DFT results

At the ωB97M-V/SMD//B3LYP-D4 level, the intermediate in the aqueous cleavage of the Si-O bond of Si(OH)2F-OSi(OH)3 (a cluster model of SiO2) by F⁻ with NH4⁺ (3 further explicit waters, etchant at 1 mol/L, its parts already together, associative path; at this point: adduct) shows a WBI of the Si–O bond to the leaving group of 0.67, a net atomic charge of the silicon centre from intrinsic atomic orbitals of 1.94 e and an intrinsic atomic orbital (IAO) charge of the departing oxygen of -1.03 e.
According to ωB97M-V/C-PCM//B3LYP-D4 with no outer waters, the aqueous equilibrium [MoO2(OH)2(H2O)] + C7H6O3 ⇌ [MoO2(C7H5O3)(OH)(H2O)] + H2O (ligand, in any protonation state: salicylate) (remark: not checked against measurements, and ωB97M-V/SMD's mean absolute error on binding constants is 8.1 log units) has a base-10 logarithm of the equilibrium constant at 25 °C of 1.1.
At the r²SCAN+rVV10 level, the reaction B(C2H5)3(g) → B(C2H5)2* + C2H5* (dissociative adsorption; B(C2H5)2 goes to the N atom and C2H5 to the Ga atom) at two bonded surface atoms (bare Ga and bare N) on bare GaN(10-10) surface (surface cell area 1.32 nm²) (remark: not checked against measurements) shows an adsorption energy before reaction (negative if bound) of -1.64 eV and a reaction energy ΔE, separated reactants → product of -2.73 eV.
According to a collision-limit estimate on r²SCAN-D4//PBE0-D3(BJ), the gas-phase reaction Li(OtBu) → Li + OtBu (remark: not checked against measurements) has a log10 of an upper bound on the high-pressure rate constant in s⁻¹ at 200 °C of -22.7, a log10 of an upper bound on the high-pressure rate constant in s⁻¹ at 300 °C of -15.8 and a log10 of an upper bound on the high-pressure rate constant in s⁻¹ at 400 °C of -11.0.
According to ωB97M-V//r²SCAN+rVV10, the reaction O-H* + Ru(EtCp)(dmpd) → O-Ru(EtCp)* + Hdmpd (Ru(EtCp)(dmpd) = (2,4-dimethylpentadienyl)(ethylcyclopentadienyl)ruthenium) at a full inhibitor layer of butylphosphonic acid (bound by BuPO3H2 + OH* → PC4H10O3* + H2O; 3.4 per nm²), less one molecule per cell, on amorphous SiO<sub>2</sub> with 4.1 OH/nm² (1.45 nm² surface unit cell) (remark: not checked against measurements; one patch of a glass that a learned potential made; the slab has a lower form) has an energy of the adsorbed products relative to the separated reactants of 0.56 eV and a ΔE<sub>rxn</sub> (separated reactants → separated products) of 0.69 eV.
At the PBEsol (partly with r²SCAN force constants) + T-matrix and Boltzmann transport level, Zr<sub>In</sub> in InP (indium phosphide) (q = +1, defect density 1×10²⁰ cm⁻³, without phonon-carrier scattering) (remark: the same calculation in r2SCAN missed its lab check on dopants that give free carriers; the defect's scattering is probably a little low) shows an avg. phonon-defect relaxation rate 1/τ<sub>def</sub> (f = 0.5 THz) of 0.12 ns⁻¹, an avg. phonon-defect relaxation rate 1/τ<sub>def</sub> (f = 1 THz) of 3.3 ns⁻¹, an avg. phonon-defect relaxation rate 1/τ<sub>def</sub> (f = 1.5 THz) of 35 ns⁻¹, an avg. phonon-defect relaxation rate 1/τ<sub>def</sub> (f = 2 THz) of 51 ns⁻¹ and an avg. phonon-defect relaxation rate 1/τ<sub>def</sub> (f = 3 THz) of 4.3 ns⁻¹.
At the HSE06 level, orthorhombic intermetallic Rb<sub>3</sub>Au<sub>7</sub> in Cmmm (geometry optimized at the r²SCAN level, axis convention a < c < b) shows a (ρ₀λ)_a, constant mean free path of 64.2 ×10⁻¹⁶ Ω m², a resistivity–mean free path product for transport along b, constant-λ approximation of 53.3 ×10⁻¹⁶ Ω m², a ρ₀λ product along c (constant mean free path approximation) of 19.8 ×10⁻¹⁶ Ω m² and a ρ×λ figure of merit (constant mean free path, from the isotropic average of the conductivity tensor) of 35.4 ×10⁻¹⁶ Ω m².
At the r²SCAN-D4//ωB97X-D3(BJ) level, the gas-phase dissociative electron attachment e⁻ + MoOCl(OiPr) → MoO(OiPr)⁻ + Cl (remark: not checked against measurements) shows an E<sub>th</sub> (thermochemical, 0 K) of 3.66 eV.